DFT results

[transition-state theory on HSE06-D3(BJ)//r²SCAN+rVV10] amorphous HfO2 (6.7 OH·nm⁻²) following chemisorption of Mo(cht)(CO)3 as Mo(cht)(CO)2* + CO, reaction Mo(cht)(CO)2* + H2 → Mo(cht)(CO)2(H2) (which leaves the surface), 1.19 nm² supercell, gas pressure 10 Pa (remark: not checked against measurements; a higher saddle may lie on the way; one patch of a glass that a learned potential made; the precursor's own reaction is doubtful; the reference surface relaxed to a lower form; the surface rearranged as it relaxed): log10 of the site-normalised net rate (s⁻¹) at 150 °C, parallel reactions not considered = -6.9, log10 of the site-normalised net rate (s⁻¹) at 250 °C, parallel reactions not considered = -4.0, log10 of the site-normalised net rate (s⁻¹) at 350 °C, parallel reactions not considered = -2.4, log10 of the site-normalised net rate (s⁻¹) at 450 °C, parallel reactions not considered = -1.5